r²SCAN+rVV10 predicts that a surface Ru atom (bonded to 9 Ru, and to C of the adsorbate; level with the adsorbate-free surface's top heavy atom) beside intact adsorbed (benzene)(1,3-cyclohexadiene)ruthenium on bare Ru(0001) slab (θ = 0.99 nm⁻²) (remark: partly dissociated, with a bond stretched by over 18%; at best metastable, as a reacted form is lower) has a shortest Ru–Ru bond length of 2.60 angstrom, a longest Ru-Ru bond distance of 2.74 angstrom and a substrate–adsorbate bond distance d(Ru–C) of 2.15 angstrom.